Calculated properties

WMoS2Se2 (space group P3m1), -3.6% biaxial strain in the (0001) plane, other dimensions held; GLLB-SC; harmonic average of the effective mass of holes over crystal directions: 0.857 m_e
PtMn (space group #123); RPBE; D(E) averaged from about 0.4 eV below to about 0.4 eV above E_F: 0.501 states/eV per atom; highest spin magnetic moment among all atomic sites: 3.659 μB [measured: ordered moment 4.3 μB (for Mn, atomically ordered)]
PbSi4C5 (space group #160); GFN1-xTB (tight binding); effective mass of electrons: 0.67 m_e
antifluorite Na2S (space group Fm-3m), +1.6% biaxial strain in the (001) plane, other dimensions held; RPBE (remark: without LO-TO splitting); ω_max(Γ): 190 cm-1
Si2GeSn (space group P3m1), at 1 GPa; GFN1-xTB (tight binding); mean atomic volume: 24.6 Å³ per atom
W4N3 (space group #139), under 8 GPa; revTPSS; D(E) averaged from about 0.2 eV below to about 0.2 eV above E_F: 0.713 states/eV per atom
Pb2HfSnO6 (space group P4/mmm); PBE; calculated energy band gap: 2.11 eV
CdZn4S5 (space group P3m1), +2% biaxial strain in the (0001) plane; r2SCAN; effective mass of electrons: 0.21 m_e
IrCuAl (space group #74), under 12 GPa; LDA; D(E) averaged from about 0.2 eV below to about 0.2 eV above E_F: 0.489 states/eV per atom
hcp nickel, -0.8% uniaxial strain parallel to [1-100]; MEAM (force field); softest optical mode frequency at q = 0 (negative if unstable): 155.8 cm-1
CsKSnCl6 (space group #216), -0.8% uniaxial strain parallel to [001]; rev-vdW-DF2; calculated energy band gap: 2.00 eV
tetragonal barium titanate, -2% (110) biaxial strain; PBEsol; lattice constant a: 3.952 Å; cell parameter along the c axis: 3.967 Å; mass density: 6.252 g/cm3; average nearest-neighbor distance: 2.098 Å; shortest Ba nearest-neighbour distance: 2.751 Å; (110) out-of-plane strain: 1.125 % [measured: unstrained BaTiO3 (P4mm): density 5.9 g/cm³ (single crystal, given as specific gravity); unstrained BaTiO3 (tetragonal, P4mm): a = 3.992, c = 4.036 Å (bulk)]
BaWSb2 (space group #139); PBEsol; mass density: 8.485 g/cm3; average nearest-neighbor distance: 2.976 Å; lattice constant a: 4.171 Å; cell parameter along the c axis: 25.41 Å; mean distance d_avg of the 8 nearest atoms from the W site: 2.857 Å
B2 W0.5Mo0.5 (space group #221); PBE (remark: without LO-TO splitting); ω_max(Γ): 180 cm-1
Sr2HfPbO6 (space group #87); PW91; ΔE_f: -2.61 eV/atom
Li4Pt2AgAl (space group #166); MACE-MPA-0 (machine-learned potential); softest optical mode frequency at q = 0 (negative if unstable): 55.02 cm-1
ordered Cs0.5Rb0.5H (space group #123); PBE; harmonic average of the effective mass of holes over crystal directions: 0.504 m_e; G_Hill: 7.42 GPa; E_VRH: 18.62 GPa; stiffness matrix element C11: 43.24 GPa; stiffness matrix element C12: -2.86 GPa
YSc2In2N5 (space group R-3m), +1% uniaxial strain along [1-100]; PBEsol; harmonic average of the effective mass of holes over crystal directions: 0.416 m_e; strain energy per atom: 1.135 meV atom⁻¹; longitudinal stress in uniaxial tension (+) or compression (−): 2.965 GPa
Pb2HfNbO6 (space group #123), +1.5% (001) biaxial strain; optB88-vdW (remark: doubtful: the cell isn't fully relaxed); mean atomic volume: 14.2 Å³ per atom
ordered Sc0.25Al0.75N (space group #156), under 16 GPa; PBEsol; harmonic average of the effective mass of holes over crystal directions: 1.203 m_e
PtCdS2 (space group P4/mmm); MACE-MPA-0 (machine-learned potential); softest optical mode frequency at q = 0 (negative if unstable): -69.06 cm-1
Bi2InGaO6 (space group #164); PBEsol; ΔE_f: -1.13 eV/atom
ordered Sc0.8Al0.2N (space group #166); PBEsol; mean atomic volume: 10.6 Å³ per atom
RuNbO4 (space group #14); PBE (remark: doubtful); D(E) averaged from about 0.4 eV below to about 0.4 eV above E_F: 0.579 states/eV per atom; spin polarisation near the Fermi level: -16.91 %